* monoclinic Zr4Co2In4Sb (space group P2/m, #10): r2SCAN calculated density 7.86 g/cc, energy relative to competing phases 103 meV per atom, cohesive energy 4.44 eV atom⁻¹, total density of states (TDOS) at EF 0.37 per eV per atom
* C2S4O6F4 (space group P21/c): r2SCAN+rVV10 net spin moment 0.00 μB/atom
* cubic CaCu3Rh4O12 (space group Im-3, #204): r2SCAN calculated density 6.87 g/cc, energy relative to competing phases 9 meV per atom, cohesive energy 4.61 eV atom⁻¹, total density of states (TDOS) at EF 0.49 per eV per atom
* 1T-TiTe2 (space group P-3m1, #164): r2SCAN+D4 net spin moment 0.00 μB/atom